According to HSE06, tetragonal La2Ni2SnSiN2 in P4mm (superlattice, 1/1 stacking) has a DOS near EF (about ±0.4 eV) of 0.314 states/eV per atom.
According to PBEsol, MoPtPd in Imm2 has a DOS near EF (about ±0.4 eV) of 0.620 states/eV per atom.
According to r2SCAN, orthorhombic MoNi in Pmma has a DOS near EF (about ±0.4 eV) of 0.816 states/eV per atom.
According to rVV10, rhombohedral V3Cr3Sn2 in R32 (superlattice, 1/1 stacking) has a DOS near EF (about ±0.4 eV) of 0.754 states/eV per atom.
At the WC level, tetragonal Au3GaTe4 in I-42m shows a DOS near EF (about ±0.4 eV) of 0.487 states/eV per atom.
According to HSE06, tetragonal Ca6Mg2CN in P4/mmm (superlattice, 1/1 stacking) has a DOS near EF (about ±0.4 eV) of 0.630 states/eV per atom, a Hill shear modulus of 24.34 GPa, an E_VRH of 60.92 GPa, a Poisson's ratio (Voigt–Reuss–Hill average) of 0.252, a longitudinal sound velocity vl (polycrystalline) of 6.084 km/s and a polycrystalline transverse sound velocity of 3.505 km/s.
At the r2SCAN level, tetragonal NbMo2Al in P4/mmm shows a DOS near EF (about ±0.4 eV) of 0.864 states/eV per atom.
At the LDA level, trigonal ZrNbC in P3m1 (superlattice, 1/1 stacking) shows a DOS near EF (about ±0.4 eV) of 0.813 states/eV per atom.
At the WC level, Ta3Rh in Pm-3n shows a DOS near EF (about ±0.4 eV) of 0.682 states/eV per atom.
According to PBEsol, Ti3Ag3Pt2 in R-3m (2 + 2 superlattice) (remark: doubtful) has a DOS near EF (about ±0.4 eV) of 0.994 states/eV per atom.
According to r2SCAN, tetragonal HfVFeNi in P4mm has a DOS near EF (about ±0.4 eV) of 0.885 states/eV per atom.
At the LDA level, trigonal NbSeS in P3m1 (superlattice, 1/1 stacking) shows a DOS near EF (about ±0.4 eV) of 0.552 states/eV per atom.